tetragonal Zr4CuGe (#97) / r2SCAN meta-GGA / spectral width of the hyperbolic regime: 0.00 eV / mean imaginary part of the interband dielectric function from 800 to 2500 nm: 42
tetragonal Sc5Ni4Pd (#123) / r2SCAN meta-GGA / spectral width of the hyperbolic regime: 0.00 eV / mean imaginary part of the interband dielectric function from 800 to 2500 nm: 13
NdCo2B2 (P21/c) / r2SCAN meta-GGA / spectral width of the hyperbolic regime: 0.00 eV / mean imaginary part of the interband dielectric function from 800 to 2500 nm: 35
tetragonal Rh3IrZn2 (#123) / r2SCAN meta-GGA / spectral width of the hyperbolic regime: 0.00 eV / mean imaginary part of the interband dielectric function from 800 to 2500 nm: 67
Mg2Rh9Ir (P4/mmm) / r2SCAN meta-GGA / spectral width of the hyperbolic regime: 0.00 eV / mean imaginary part of the interband dielectric function from 800 to 2500 nm: 90
ScCo2Ga3 (P6/mmm) / r2SCAN meta-GGA / spectral width of the hyperbolic regime: 0.00 eV / mean imaginary part of the interband dielectric function from 800 to 2500 nm: 35
orthorhombic Th4PdPt3 (#25) / r2SCAN meta-GGA / spectral width of the hyperbolic regime: 0.00 eV / mean imaginary part of the interband dielectric function from 800 to 2500 nm: 34
tetragonal Ba2InZrO6 (#123) / r2SCAN meta-GGA / spectral width of the hyperbolic regime: 0.00 eV / mean imaginary part of the interband dielectric function from 800 to 2500 nm: 3.2
NiCu3 (Pmmm) / r2SCAN meta-GGA / spectral width of the hyperbolic regime: 0.00 eV / mean imaginary part of the interband dielectric function from 800 to 2500 nm: 35
tetragonal ZnAl (#129) / r2SCAN meta-GGA / spectral width of the hyperbolic regime: 0.00 eV / mean imaginary part of the interband dielectric function from 800 to 2500 nm: 72
tetragonal EuPb (#123) / r2SCAN meta-GGA / spectral width of the hyperbolic regime: 0.00 eV / mean imaginary part of the interband dielectric function from 800 to 2500 nm: 32
BaPd2InSb (P4/nmm) / r2SCAN meta-GGA / spectral width of the hyperbolic regime: 0.00 eV / mean imaginary part of the interband dielectric function from 800 to 2500 nm: 29
tetragonal ordered BaZn2In1.5Al0.5 (#115) / r2SCAN meta-GGA / spectral width of the hyperbolic regime: 0.00 eV / mean imaginary part of the interband dielectric function from 800 to 2500 nm: 22
tetragonal Sr2Au3Zn4Sn (#115) / r2SCAN meta-GGA / spectral width of the hyperbolic regime: 0.00 eV / mean imaginary part of the interband dielectric function from 800 to 2500 nm: 33
tetragonal VMoRu2 (#123) / r2SCAN meta-GGA / spectral width of the hyperbolic regime: 0.00 eV / mean imaginary part of the interband dielectric function from 800 to 2500 nm: 60
rhombohedral Mg4AgZn3 (#166) / r2SCAN meta-GGA / spectral width of the hyperbolic regime: 0.00 eV / mean imaginary part of the interband dielectric function from 800 to 2500 nm: 48
orthorhombic ordered Ba0.5Sr0.5PtGa2 (#38) / r2SCAN meta-GGA / spectral width of the hyperbolic regime: 0.00 eV / mean imaginary part of the interband dielectric function from 800 to 2500 nm: 31
tetragonal HfNb5Mo4 (#123) / r2SCAN meta-GGA / spectral width of the hyperbolic regime: 0.00 eV / mean imaginary part of the interband dielectric function from 800 to 2500 nm: 54
monoclinic LaCuZn11 (#12) / r2SCAN meta-GGA / spectral width of the hyperbolic regime: 0.00 eV / mean imaginary part of the interband dielectric function from 800 to 2500 nm: 48
rhombohedral Y4Rh2Pd (#166) / r2SCAN meta-GGA / spectral width of the hyperbolic regime: 0.00 eV / mean imaginary part of the interband dielectric function from 800 to 2500 nm: 27
La2YMg2 (Cmmm) / r2SCAN meta-GGA / spectral width of the hyperbolic regime: 0.00 eV / mean imaginary part of the interband dielectric function from 800 to 2500 nm: 46
tetragonal Nb14AlSn (#123) / r2SCAN meta-GGA / spectral width of the hyperbolic regime: 0.00 eV / mean imaginary part of the interband dielectric function from 800 to 2500 nm: 52
trigonal Y3As2Se (#164) / r2SCAN meta-GGA / spectral width of the hyperbolic regime: 0.00 eV / mean imaginary part of the interband dielectric function from 800 to 2500 nm: 4.1
orthorhombic BaAu5Sn2 (#71) / r2SCAN meta-GGA / spectral width of the hyperbolic regime: 0.00 eV / mean imaginary part of the interband dielectric function from 800 to 2500 nm: 32